Computed values

crystal, method, result
body-centered cubic Nb(100) on orthorhombic AlGaN2(010) [wurtzite (10-10)], r2SCAN+rVV10, smallest cross-interface atomic separation 2.16 Å; interfacial dipole shift -0.209 eV
Pm-3m TiIr3(110) on F-43m AlSb(110), r2SCAN+rVV10, smallest cross-interface atomic separation 2.44 Å; interfacial dipole shift 0.124 eV
hexagonal Zr(0001) on cubic InAs(111)A, r2SCAN+rVV10, smallest cross-interface atomic separation 2.59 Å; interfacial dipole shift 0.0785 eV
"cubic AlP(100) on cubic Cu3NbS4(100), coincidence cell 2", r2SCAN+rVV10, smallest cross-interface atomic separation 2.22 Å
"Fm-3m Ag(111) on R-3c TeO3(01-12), fit 4", r2SCAN+rVV10, smallest cross-interface atomic separation 2.13 Å; interfacial dipole shift -4.67 eV
P63/mmc C(0001) on R-3m Bi2Se3(0001), r2SCAN+rVV10, smallest cross-interface atomic separation 3.65 Å; interfacial dipole shift -0.893 eV
tetragonal CuAl2(211) on hexagonal TlInS2(0001), r2SCAN+rVV10, smallest cross-interface atomic separation 2.53 Å; interfacial dipole shift 0.690 eV
orthorhombic YSi(010) on hexagonal BN(0001), r2SCAN+rVV10, smallest cross-interface atomic separation 2.92 Å; interfacial dipole shift 0.745 eV
"hexagonal Ti(0001) on columbite-type MgNb2O6(010), coincidence cell 2", r2SCAN+rVV10, smallest cross-interface atomic separation 1.95 Å; interfacial dipole shift 0.641 eV
cubic RuSi(100) on rhombohedral Ga3PO7(11-20), r2SCAN+rVV10, smallest cross-interface atomic separation 1.68 Å
body-centered cubic Ta(100) on scheelite HfGeO4(001), r2SCAN+rVV10, smallest cross-interface atomic separation 2.07 Å; interfacial dipole shift 0.173 eV
cubic HfRu(110) on hexagonal Al4SiC4(10-10), r2SCAN+rVV10, smallest cross-interface atomic separation 2.18 Å; interfacial dipole shift 0.487 eV
Im-3m Ta(110) on Ima2 Ca2Ga2O5(110), r2SCAN+rVV10, smallest cross-interface atomic separation 2.06 Å; interfacial dipole shift 2.34 eV
"Fm-3m Al(100) on I4/mcm TlInSe2(100), fit 4", r2SCAN+rVV10, smallest cross-interface atomic separation 2.57 Å; interfacial dipole shift -0.331 eV
Pmmn CuTe(001) on P42/mnm MgF2(110), r2SCAN+rVV10, smallest cross-interface atomic separation 3.14 Å; interfacial dipole shift -0.0922 eV
I4/mmm TiAl3(101) on P42/mnm ZnSb2O6(100), r2SCAN+rVV10, smallest cross-interface atomic separation 1.75 Å; interfacial dipole shift -1.50 eV